Simulation summary

Crystal; Case; Functional; Remark; Length of the shortest adsorbate-to-surface Zr-Ge bond [Å]; Length of the shortest adsorbate-to-surface N-Si bond [Å]; Maximum adsorption-induced Zr–N bond length change [Å]; Maximum adsorption-induced C–N bond length change [Å]; Largest change in d(C–C) from the free to the adsorbed molecule [Å]
Zr(NEtMe)4 adsorbed on bare Si0.5Ge0.5(100), with buckled dimers (p(2×2)); coverage 0.41 per nm², intact; r²SCAN+rVV10; "partly dissociated, with a bond stretched by over 18%; one random arrangement of the alloy"; 3.06; 1.85; 0.397; 0.047; -0.018